Simulation summary

Task: estimate the DFT-HSE06 result for a single titanium atom adsorbed on a suspended InSe monolayer (remark: not checked against measurements).
Answer: binding energy of the free neutral atom to the sheet (positive if bound) 2.27 eV

Q: What does DFT-HSE06 give for a single chlorine atom adsorbed on a suspended MoSi₂N₄ monolayer (remark: not checked against measurements)?
A: The binding energy of the free neutral atom to the sheet (positive if bound) is 1.11 eV.